Formula  Space group  System  Theory  Remark  Result
Cr1 Cu1 O3 S1 Sr2  P4/nmm, No. 129  -  sX-LDA  -  maximum local spin moment 3.058 Bohr magnetons
scheelite LuVO4  -  C_O defect, substituted fraction x = 1/16  r2SCAN  doubtful: differences from other cells or methods may come from unequal k-meshes, smearings or other settings  maximum local spin moment 0.906 Bohr magnetons
K2NiBr5  I4mm  -  PBEsol  -  maximum local spin moment 0.651 Bohr magnetons
Ba3 Ni1 O4  R-3c, No. 167  -  PBEsol  -  maximum local spin moment 1.231 Bohr magnetons
Ni1 O4 Ta1(110) surface  I41md, No. 109  7.0 Å thick film  N12-SX  -  maximum local spin moment 0.939 Bohr magnetons
MnIn2GeO6  R3  -  r2SCAN  -  maximum local spin moment 4.290 Bohr magnetons
Al1 As1 In1 Sb1  P3m1, No. 156  neutral Al_Sb defect, 36-atom simulation cell  CAM-B3LYP  -  maximum local spin moment 0.002 Bohr magnetons
PaCl4  I41/amd  -  mTASK  -  maximum local spin moment 1.077 Bohr magnetons
Br1 Cs2 F2 I3 Ru1  Fmm2, No. 42  -  HSE06  -  maximum local spin moment 1.735 Bohr magnetons
Fe5CoPt4  Pmmm  -  HSE06  -  maximum local spin moment 3.546 Bohr magnetons
Li1 Mn1 Sb1  P4/nmm, No. 129  -  LDA  -  maximum local spin moment 3.932 Bohr magnetons
Cu1 Mo1 O4(100) surface  Cmcm, No. 63  8.4 Å thick film  r2SCAN+rVV10  doubtful  maximum local spin moment 0.483 Bohr magnetons
Cd2 Mn3 O8  C2/m, No. 12  -  r2SCAN  not the ground state  maximum local spin moment 2.687 Bohr magnetons
diaboleite (H4Pb2CuO4Cl2)  -  -  PBEsol+SOC  -  maximum local spin moment 0.605 Bohr magnetons; maximum absolute site-resolved orbital moment m_orb 0.125 Bohr magnetons
Ca1 Cl2 I4 Rb1 V1  C2, No. 5  -  HSE06  -  maximum local spin moment 1.956 Bohr magnetons
In1 Np2 Rh2(100) surface  P4/mbm, No. 127  3.7 Å thick film  HSE06  doubtful: differences from other cells or methods may come from unequal k-meshes, smearings or other settings  maximum local spin moment 3.616 Bohr magnetons
delafossite YCuO2  R-3m, No. 166  Ti_Y defect, substituted fraction x = 1/7  r2SCAN  doubtful: the run may have ended in a false, metastable or unconverged electronic or spin state  maximum local spin moment 0.738 Bohr magnetons
hexagonal TbH3O3  P63/m, No. 176  -  r2SCAN  -  maximum local spin moment 5.931 Bohr magnetons
Co2 P2 Ti1(11-20) surface  P-3m1, No. 164  3.6 Å thick film  BEEF-vdW  doubtful: the result may owe much to the strain of another method's geometry  maximum local spin moment 1.168 Bohr magnetons
Li2 Mn1 Sc1 Se4  P2/m, No. 10  -  HISS  -  maximum local spin moment 4.294 Bohr magnetons
Fe1 O6 Sr2 Ta1  P21/c, No. 14  -  PBEsol  not the ground state  maximum local spin moment 3.916 Bohr magnetons
In2 O7 V2  C2/m, No. 12  -  PBEsol  -  maximum local spin moment 0.767 Bohr magnetons
Br10 Co1 Y6(001) surface  P-1, No. 2  8.4 Å thick film  GAM  -  maximum local spin moment 0.292 Bohr magnetons
Au1 Cl1 Rb2  R-3m, No. 166  S_Cl defect, substituted fraction x = 1/7  HSE06  doubtful: two programs disagree under PBEsol  maximum local spin moment 0.873 Bohr magnetons